Computed values

## atomistic model 2 of SiO₂ on the (001) surface of silicon, O vacancy (charge 0; 1.4 Å into the amorphous SiO2 from the interface; nearest its centre are Si at 1.1 Å, Si at 1.4 Å and O at 2.2 Å) in a stack
PBEsol on HSE06 geometries results
remark: atoms' shifts narrowly missed their lab check; one small model of the interface
initial-state Si 2p XPS shift produced by the defect at a single atomic site 3.1 Å from its center: 0.11 eV
initial-state Si 2p XPS shift produced by the defect at a single atomic site 3.2 Å from its center: 0.01 eV
initial-state Si 2p XPS shift produced by the defect at a single atomic site 3.3 Å from its center: 0.14 eV
initial-state O 1s XPS shift produced by the defect at a single atomic site 3.5 Å from its center: 0.00 eV
initial-state Si 2p XPS shift produced by the defect at a single atomic site 3.7 Å from its center: 0.04 eV
defect-induced initial-state O 1s binding-energy shift averaged over 2 atoms 3.7 Å from the defect center: -0.04 eV